Computed values

crystal; symmetry; system; theory; result
iridium (Ir); Fm3̄m; random distribution of interstitial boron, 12.0 per 100 lattice sites; PBEsol; "shortest distance from B to the nearest B 2.29 Å; shortest distance from B to the nearest Ir 1.95 Å; shortest distance from Ir to the nearest Ir 2.49 Å"
cobalt monosilicide (CoSi); P2₁3; random distribution of B on the Si sublattice, 3.1 per 100 lattice sites, or 6% of the Si sites; PBEsol; "shortest distance from B to the nearest B 2.61 Å; shortest distance from B to the nearest Si 2.53 Å; shortest distance from B to the nearest Co 2.08 Å; shortest distance from Si to the nearest Si 2.60 Å; shortest distance from Si to the nearest Co 2.22 Å; shortest distance from Co to the nearest Co 2.49 Å"